DFT results

Formula & Case & Functional & Remark & Removal energy (at the easiest site found, with any ligands taken from the surface) [eV] \\
\hline
initially clean cubic TaN(100) after adsorption of 7.8 O atoms per nm² & removal of one surface atom as NO(g), cell area 0.77 nm² & RPBE//r2SCAN+rVV10 & not checked against measurements; a rebuilt layer, which a real surface needn't reach; an upper bound; r2SCAN+rVV10's magnetism here may be an artefact; the starting surface has a lower form & 8.10 \\